rhombohedral Ti4MoC5 (R-3m), Zr-for-Ti substitution (Zr(Ti)) (site 1 of 2), 25% Zr doping
functional: r2SCAN+SOC
density of states within about 0.4 eV of the Fermi level: 0.254 states/eV per atom

monoclinic AgCrTeF2 (P2/m)
functional: DFT (r2SCAN)
density of states within about 0.4 eV of the Fermi level: 0.194 states/eV per atom
spin polarisation near the Fermi level: 49.64 %
largest spin moment on one atom: 2.964 μB

rhombohedral SnGe5Si8 (R3m)
functional: DFT (LDA)
density of states within about 0.4 eV of the Fermi level: 0.095 states/eV per atom

Sr2Ni2S5O (Amm2)
functional: TASK
density of states within about 0.4 eV of the Fermi level: 0.388 states/eV per atom

cubic Pt7Ge (Fm-3m)
functional: DFT (r2SCAN)
density of states within about 0.4 eV of the Fermi level: 0.918 states/eV per atom

TiCu3AgAl (Amm2)
functional: DFT (r2SCAN)
density of states within about 0.4 eV of the Fermi level: 0.324 states/eV per atom
energy of mixing from TiCu4Al and TiAg4Al in the Cmmm structure: 47.94 meV/atom

hexagonal YNi4Ga6 (P-6m2), neutral Ga vacancy (V(Ga)) (12-fold site), 33-atom simulation cell
functional: r2SCAN+rVV10
density of states within about 0.4 eV of the Fermi level: 0.413 states/eV per atom

Ba2CuGeSi2 (Fmmm)
functional: BEEF-vdW
density of states within about 0.4 eV of the Fermi level: 0.352 states/eV per atom

rhombohedral Sn2Si5C6Ge (R3m), N-for-C substitution (N(C)) (site 4 of 6), site fraction 1/18
functional: BEEF-vdW
density of states within about 0.4 eV of the Fermi level: 0.126 states/eV per atom

monoclinic TaW2MoS8 (Cm), As-for-S substitution (As(S)) (site 1 of 8), site fraction 1/32
functional: DFT (LDA)
density of states within about 0.4 eV of the Fermi level: 0.358 states/eV per atom

monoclinic RhAu2Bi4 (C2/m), neutral Au vacancy (V(Au)) (next to 6 Bi and 2 Rh), 28-atom simulation cell
functional: DFT-PBEsol
density of states within about 0.4 eV of the Fermi level: 0.495 states/eV per atom

tetragonal AgCu2 (I4/mmm), neutral Ag-on-Cu antisite defect (Ag(Cu)), 27-atom simulation cell
functional: DFT-PBEsol
density of states within about 0.4 eV of the Fermi level: 0.285 states/eV per atom

ZrTiMoCu (F-43m)
functional: DFT (LDA)
density of states within about 0.4 eV of the Fermi level: 0.791 states/eV per atom

La2PdCuGe2 (P-6m2), Si substituting for Ge (next to 3 Pd), 25% Si
functional: r2SCAN+D3(BJ)
density of states within about 0.4 eV of the Fermi level: 0.559 states/eV per atom

hexagonal Ca2CuAl3 (P63/mmc)
functional: SCAN+rVV10
density of states within about 0.4 eV of the Fermi level: 0.387 states/eV per atom

tetragonal DyFeSi (P4/nmm)
functional: PBEsol+U
remark: doubtful: the run may have ended in a false, metastable or unconverged electronic or spin state
density of states within about 0.4 eV of the Fermi level: 1.496 states/eV per atom
spin polarisation near the Fermi level: -40.37 %
largest spin moment on one atom: 4.300 μB

Ti3Ni4 (R-3), Ta substituting for Ti, 1 in 12
functional: r2SCAN+SOC
density of states within about 0.4 eV of the Fermi level: 0.778 states/eV per atom

tetragonal Ti2TaSn (P42/mmc), neutral Sn vacancy (V(Sn)), 32-atom simulation cell
functional: r2SCAN+SOC
density of states within about 0.4 eV of the Fermi level: 1.349 states/eV per atom

rhombohedral ScZrP2 (R-3m), neutral interstitial N (N(i)), 52-atom simulation cell
functional: mBEEF
density of states within about 0.4 eV of the Fermi level: 0.316 states/eV per atom

tetragonal TaIr3Al2 (P4/mmm), In-for-Al substitution (In(Al)), site fraction 1/8
functional: DFT-PBEsol
density of states within about 0.4 eV of the Fermi level: 0.313 states/eV per atom

hexagonal YRh3Cu2 (P6/mmm), neutral Cu-on-Rh antisite defect (Cu(Rh)), 36-atom simulation cell
functional: DFT (r2SCAN)
density of states within about 0.4 eV of the Fermi level: 0.825 states/eV per atom

tetragonal La8PtPd5 (I-4), Au-for-Pd substitution (Au(Pd)) (site 1 of 2), site fraction 1/10
functional: DFT-PBEsol
density of states within about 0.4 eV of the Fermi level: 1.010 states/eV per atom

cubic Cu6ZnO8 (Fm-3m)
functional: GAM
density of states within about 0.4 eV of the Fermi level: 0.516 states/eV per atom

tetragonal Fe5Si3 (I4/mcm), Ge-for-Si substitution (Ge(Si)) (next to 8 Fe and 2 Si), site fraction 1/12
functional: DFT-PBEsol
density of states within about 0.4 eV of the Fermi level: 0.876 states/eV per atom
spin polarisation near the Fermi level: -34.95 %
net spin moment of the cell: 30.44 μB
largest spin moment on one atom: 1.869 μB